{"compound": "low-density amorphous structure of InGaZnO₄ at 4.75 grams per cubic centimetre", "system": "Zn atom (bonded to 4 O; 2.91 Å from the defect) at interstitial H (charge -1; as a hydroxyl; nearest metals Zn at 2.4 Å, In at 2.7 Å, In at 2.8 Å, Zn at 2.9 Å and In at 2.9 Å)", "method": "r2SCAN", "remark": "not checked against measurements; a learned potential made the glass; metals trap two of the electrons, and in HSE06 such forms are almost never as stable as charge +1; includes a lasting rearrangement of the glass; without the cell's charged background, about 0.2 eV higher per unit of positive charge; with the core hole its sign may differ", "initial-state Zn 1s binding-energy shift (relative to its element's mean in the defect-free film) [eV]": 0.61, "initial-state Zn 1s binding-energy shift (relative to the same atom without the defect) [eV]": 0.48}